Computed values

Q: What does r²SCAN give for an O atom (bonded to 1 In, 1 Ga and 1 Zn; 3.08 Å from the defect) at an O vacancy holding one H (charge +1; as H on metal; the missing O was bonded to 2 In and 1 Ga; nearest metals Ga at 1.9 Å, In at 2.3 Å, In at 2.6 Å, Zn at 2.8 Å and In at 3.1 Å) in amorphous InGaZnO4 (cooled at 270 K/ps) (remark: such values missed their lab check; a learned potential made the glass)?
A: The nuclear quadrupole coupling constant C_Q of ¹⁷O is 4.95 MHz and the EFG tensor asymmetry is 0.35.